First-principles data

Crystal & Symmetry & System & Functional & Remark & Result \\
\hline
In6La & P4/nbm & - & PET-OMat-S (machine-learned potential) & - & volume per atom 28.1 Å3/atom \\
ordered Sc0.75Ga0.25N & I4/mmm & (100) surface plane, 4.5-Å-thick slab & PBE & - & surface energy 0.93 J/m^2 \\
W4Nb & Fmmm & (010) surface plane, 6.7-Å-thick slab & PBE & - & DOS near EF (about ±0.2 eV) 0.877 states/eV per atom \\
zinc-blende SiGe & F-43m & (110) surface, 5.9 Å film, hydrogen-capped & PBEsol & - & ionization potential 4.67 eV \\
MoN & P63/mmc & neutral V_N center, 32-site supercell & PBE & - & average outward displacement of the defect's nearest neighbors -0.002 Å; maximum host-atom displacement 0.063 Å \\
ordered Na0.625Li0.375F & I4/mmm & - & PBE+D3(BJ) & - & calculated VBM–CBM gap 6.93 eV \\
L12 InAg3 & - & (111) surface plane, 4.9-Å-thick slab & r²SCAN+SOC & doubtful: it includes the strain energy of another functional's geometry & surface energy 0.72 J/m^2 \\
Li3Al2 & R-3m & Pb substituting for Al, 1 in 14 & PBEsol & - & DOS near EF (about ±0.4 eV) 0.186 states/eV per atom \\
Cs2K2Ag2SbBi & Pm & - & r²SCAN+rVV10 & doubtful: it includes the strain energy of another functional's geometry & E_f -0.42 eV/atom \\
GaInSSe & R3m & sheet, layer count 3 & PBE+D3(BJ) & doubtful & EA 4.04 eV \\
CoPtOSe & R3m & (11-20) surface plane, 6.1-Å-thick slab & PBEsol & - & average distance from each atom to its closest neighbor 1.973 Å; height difference between the highest and lowest nuclei in the film 5.089 Å; shortest interatomic distance 1.790 Å \\
MoHfN2 & P-6m2 & neutral V_Mo center, 36-site supercell & r²SCAN+SOC & - & DOS near EF (about ±0.4 eV) 0.459 states/eV per atom \\